First-principles data

Q: What does DFT (PBE) give for KLaHfTiO₆ (space group F-43m, No. 216) (at p = 6 GPa)?
A: The computed bandgap energy is 2.4 eV.

Q: What does rSCAN give for ordered Ta₀.₅Nb₀.₅P (space group P3m1, No. 156) (remark: doubtful: it includes the strain energy of another functional's geometry)?
A: The enthalpy of formation is -0.2 eV atom⁻¹.

Q: What does DFT (PBEsol) give for ordered In₀.₅Ga₀.₅N (space group P-6m2, No. 187)?
A: The electronic DOS in a window of about ±0.2 eV centered on the Fermi energy is 0.025 states/eV per atom.

Q: What does MACE-MPA-0 (machine-learned potential) give for ordered Mg₀.₅Zn₀.₅O (space group P3m1, No. 156) (remark: without LO-TO splitting)?
A: The highest phonon wavenumber at q = 0 (without LO–TO splitting) is 507 cm-1.

Task: estimate the DFT (LDA) result for Hf2Ti2VN5 (space group I4/mmm).
Answer: computed bandgap energy 0.0 eV

Q: What does WC give for Au (space group Fm-3m)?
A: The electronic DOS in a window of about ±0.2 eV centered on the Fermi energy is 0.295 states/eV per atom and the average band velocity magnitude at E_F is 13.08 10⁵ m/s.

Q: What does HSE06@PBE give for BaPO₃ (space group P2₁/c, No. 14) (+1.5% axial strain in the [100] direction)?
A: The computed lowest direct bandgap is 6.595 eV.

Q: What does MACE-MPA-0 (machine-learned potential) give for the lead hafnium titanium oxide Pb₂HfTiO₆ (space group P4mm, No. 99)?
A: The c11 is 240.0 GPa, the c12 is 75.05 GPa, the c13 is 80.32 GPa, the c33 is 103.8 GPa and the c44 is -126.6 GPa.